DFT results

Compound; Space group; System; Functional; Calculated band-gap energy [eV]
CSi₇; P3m1; at a pressure of 6 GPa; SCAN; 0.00